Q: What does r2SCAN give for NaAsF6 (space group Fm-3m, cubic)?
A: The average electron effective mass is 0.90 m_e.

Task: estimate the r2SCAN result for Rb2Na4P6O18·6H2O (space group P-1, triclinic).
Answer: average electron effective mass 0.53 m_e

Q: What does r2SCAN+rVV10 give for C8H26Br6O4S4Te (space group P-1, triclinic)?
A: The average electron effective mass is 3.60 m_e.

Task: estimate the r2SCAN result for Zn3Ga2(SeO3)6 (space group P2_1/c, monoclinic).
Answer: average electron effective mass 6.00 m_e